Simulation summary

transition-state theory on HSE06-D3(BJ)//r²SCAN+rVV10 run on methylated a-SiO2 slab modeling SiOCH, bearing 2.8 Si-CH3 groups and 1.4 OH groups per nm², reaction O-[C4H12NSi]* + MoCl5 → O-MoCl4* + [C4H12NSi]Cl at a full inhibitor layer of bis(dimethylamino)dimethylsilane (bound by SiMe2(NMe2)2 + H* → SiC4H12N* + C2H7N; 0.7 per nm²), cell footprint 1.45 nm², gas pressure set to 10 Pa (remark: not checked against measurements; its electronic state is in doubt; one patch of a glass that a learned potential made; the adsorbed precursor is ionized, so this holds only at about one per cell; the slab may have a lower form; with estimated vibrations) finished: log10 of the net rate per site in s⁻¹, ignoring competing reactions (250 °C) = -20.8, log10 of the net rate per site in s⁻¹, ignoring competing reactions (400 °C) = -16.4, log10 of the net rate per site in s⁻¹, ignoring competing reactions (550 °C) = -13.5